Computed values

According to DFT (PBE), a S-for-P substitution in cubic BaPPt in #198 (1 out of 8) has a substitution energy of 0.1 eV.

At the PW91 level, trigonal Co2Ge2Ni(11-20) surface in #156 (7.7-Å-thick slab) (remark: doubtful: it includes the strain energy of another functional's geometry) shows a surface energy of 1.5 J/m2.

At the rigid-ion Morse (force field) level, the (100) face of orthorhombic ZrO2 (zirconium(IV) oxide) in #29 (13.3-Å-thick slab) (remark: doubtful: this method may have relaxed the cell to another structure than the given one) shows a surface energy of 2.0 J/m2. Experiment gives ZrO2 (monoclinic, P21/c) a mean surface energy of 1.9 J/m² (surface enthalpy, derived from calorimetric data).

At the PBE0@PBE level, corundum-type diindium trioxide(0001) surface in #167 (9.7-Å-thick slab) shows an electron affinity of 4.6 eV. Measurements on In2O3 (Ia-3) find an electron affinity of 4.5 eV.